Formula, Space group, Case, Method, Remark, Result
α-Al2O3, R-3c, "Ge on Al's site next to interstitial H, charge +1, spin 1/2, about C1 symmetry, nucleus: Al with 6 O at 1.83 to 1.99 Å, 3.45 Å from the atom with the most spin", PBEsol on HSE06 geometries, this charge is never the stable one, ²⁷Al CQ -2.92 MHz; spin density integrated over the atom's Voronoi cell 0.005 electrons
m-hafnium oxide, -, "Ni dopant on a Hf site, N↑ − N↓ equivalent to 2 μB at q = 0 and 1 μB at q = -1", hybrid DFT (HSE06), the spin is unsure, trap level Et − Ev (0/-1) 1.00 eV; trap depth Ec − Et (0/-1) 4.72 eV
gallium nitride, -, "B dopant on a Ga site, charge +1, spin 1/2, about C3v symmetry, nucleus: Ga with 4 N at 1.93 to 2.05 Å, 5.2 Å from the atom with the most spin, mean of 3 alike", hybrid DFT (HSE06), -, ⁶⁹Ga quadrupole coupling constant 24.8 MHz; ηQ 0.03; spin density integrated over the atom's Voronoi cell 0.001 electrons; atomic p spin population ρp (PAW sphere) 0.001 electrons; d contribution to the site's PAW-sphere spin magnetisation 0.001 electrons
titanium nitride, Fm-3m, "interstitial Ar atom, another low site, Ar takes a site of N and pushes that atom out, Ar next to 4 N and 6 Ti, host N displaced off the lattice sites, 0.55 Å from the nearest ideal N site", r²SCAN+rVV10 on rescaled r²SCAN geometries, "not checked against measurements; the small cell strains the interstitial, raising its energy", "relative energy (above r2SCAN's most stable site, which has Ar next to 6 N and 6 Ti, host N displaced off the lattice sites; without zero-point energy) 0.05 eV"
"fluorinated rutile SnO2(110), with 9.3 F per nm²", -, "reaction Sn(acac)2* + F* + Hacac(g) → Sn(acac)3* + HF(g) at a top Sn atom (originally bonded to 5 O and 1 F), 1.29 nm² cell", HSE06-D3(BJ)//r²SCAN+rVV10, not checked against measurements; a state may be metastable; crowded by its periodic images; sensitive to the slab's thickness, ligand uptake energy (negative = exothermic) 0.80 eV
clean (110) surface of tungsten, -, "C atom (bonded to 3 H and C; one of 2 alike) of intact adsorbed iPrOH, adsorbed at an areal density of 0.88/nm²", r²SCAN ΔSCF on r²SCAN+rVV10 geometries, not checked against measurements; the hole is probably overscreened in this small cell, "core-level C 1s binding-energy shift (relative to C bonded to 3 H and C in gaseous iPrOH, after adding the adsorbate-free surface's work function) -0.44 eV; final-state (screening) part of the C 1s shift (relative to C bonded to 3 H and C in gaseous iPrOH, after adding the adsorbate-free surface's work function) -1.86 eV"
reactant complex of the gas-phase ligand exchange AlCl3 + Al(N(CH3)2)3 → Al(N(CH3)2)Cl2 + Al(N(CH3)2)2Cl, -, 2S+1 = 1, ωB97X-D3(BJ), -, Al-Cl bond distance (bond that forms during the reaction) 2.66 Å; Mayer bond order of the Al–Cl bond formed in the reaction 0.28
low-density a-InGaZnO4 (ρ = 4.75 g/cm³), -, "Ga atom (bonded to 4 O at 1.85 to 1.88 Å) (the higher in coupling of 2 such), defect-free, melt-quenched sample 6", DFT (r2SCAN), such values missed their lab check; a learned potential made the glass, NQCC C_Q for Ga-71 19.7 MHz; asymmetry parameter η of the electric field gradient tensor 0.58
wurtzite ZnO with Li on 16.7% of the cation sites and In on 16.7% of the cation sites, -, "stress-free, one quasi-random Zn32Li8In8O48 cell, single domain", r²SCAN+rVV10, not checked against measurements, "e33 2.22 C/m²; e31 -0.76 C/m²; e15 -0.56 C/m²; effective thin-film piezoelectric coefficient e31,f -2.42 C/m²"
a-Si3N4 slab terminated by NH2 (4.3 nm⁻²) and NH (4.3 nm⁻²), -, "MoO2Cl2 adsorbed on a full inhibitor layer of acetylacetone (enol) (bound by Hacac + NH2* → C5H7O2* + NH3; 3.4 per nm²), 1.16 nm² surface unit cell", transition-state theory on HSE06-D3(BJ)//r²SCAN+rVV10, not checked against measurements; one patch of a glass that a learned potential made; the slab has a lower form; with estimated vibrations, "Ea(molecular desorption, 400 °C) in the Arrhenius rate law 0.86 eV; 250 °C rate constant for desorption as the intact molecule, as log10(k/s⁻¹) 9.0; 400 °C rate constant for desorption as the intact molecule, as log10(k/s⁻¹) 10.9; 550 °C rate constant for desorption as the intact molecule, as log10(k/s⁻¹) 12.0"
Q³ α-cristobalite SiO2(101) surface (4.9 SiOH nm⁻²), -, "band of the O-H stretch of hydrogen-bonded OH bonded to Hf and Si (one mode per cell) at the reacting site before the step O-HfCl3* + H2O → O-HfCl2(OH)* + HCl (earlier: HfCl4 binds at O-H and loses Cl as HCl), 1.6 nm² supercell", r²SCAN+rVV10, -, average bond length for the stretching mode 0.978 Å; bond-parallel Cartesian force constant k∥ between the two bonded atoms 42.9 eV/Å²; dHB(H···O) 2.15 Å
gas-phase dissociation Mo(NtBu)2Cl2⁺ → Mo(NtBu)Cl2 + NtBu⁺ (rearranged), -, -, ωB97M-V//ωB97X-D3(BJ), not checked against measurements; the double hybrid and the other functionals disagree, ΔE of dissociation at 0 K 1.96 eV
gas-phase dissociation Te(tBu)F → Te(tBu) + F, -, -, r²SCAN-D4//ωB97X-D3(BJ), not checked against measurements, 0 K bond dissociation energy 3.61 eV
"SiHCl2 adsorbed on (100)-oriented, Co/Si-terminated CoSi after predeposition of 20.5 Co atoms per nm²", -, 1.17 nm² surface supercell, rev-vdW-DF2, this method missed its lab check on clean surfaces; an adsorbed state may be short-lived, "reaction energy to form it from the gases HCl, SiH4 and H2 -3.82 eV; adsorption energy penalty vs. the clean surface (positive = weaker binding) -0.71 eV"
gaseous Rh(C2H4)(CO), -, name: carbonyl(ethylene)rhodium, ωB97M-V//ωB97X-D3(BJ), not checked against measurements, vertical IP 8.03 eV; vertical detachment energy of the anion 1.63 eV
Mo(321) with adsorbed CHCHC, -, -, rev-vdW-DF2, this method missed its lab check, formation energy referenced to gas-phase CH4 and H2 1.87 eV